crystal, symmetry, method, energy difference ΔE with respect to the Fm-3m phase [meV per atom]
sodium sulfide, "P6_3/mmc, No. 194", GGA-PBEsol, 88.34